Simulation summary

- capacitor at V = 0 (film: wurtzite Al₀.₆₇Sc₀.₃₃N (0001), both electrodes: TiN (111) with Ti termination), 8 cation planes thick, ordered alloy with zigzag chains of the rarer cation, rock-salt TiN strained to fit the film, abrupt single-domain model, with W in place of the metal of the electrode's first plane at its top interface, polarized toward the top interface, planes counted from the interface that the polarization points away from: r2SCAN+rVV10 (remark: not checked against measurements; the electrode is strained by up to 5.6%; an electrode reconstructed) density of states at the Fermi level in cation plane 7 0.0097 per eV per cation, density of states at the Fermi level in cation plane 8 0.057 per eV per cation